Calculated properties

formula	system	functional	remark	result
splitting of COOH* into co-products CO* and OH* on the (100) face of rhodium	-	harmonic transition-state theory on optB88-vdW//rev-vdW-DF2	the same calculation in rev-vdW-DF2 missed its lab check on barriers; the saddle is mainly another motion than the bond's breaking	log10 of the forward rate constant in s⁻¹ (200 °C) 8.0; log10 of the forward rate constant in s⁻¹ (300 °C) 9.0; log10 of the forward rate constant in s⁻¹ (400 °C) 9.7; log10 of the backward rate constant in s⁻¹ (300 °C, per site at unit coverages) 1.6
V_Al near the interfaces of SiO₂ on polar-terminated Al₀.₂₅Ga₀.₇₅N	3.1 Å from interface 1 toward the Al₀.₂₅Ga₀.₇₅N bulk, metal-polar (0001) Al₀.₂₅Ga₀.₇₅N/SiO₂ boundary, bonds to 4 N	TASK	one site in one model; a metastable level in HSE06; a broken-symmetry spin state; the same calculation in HSE06 missed its lab check	transition level above valence band of Al0.25Ga0.75N (+1/0) 0.19 eV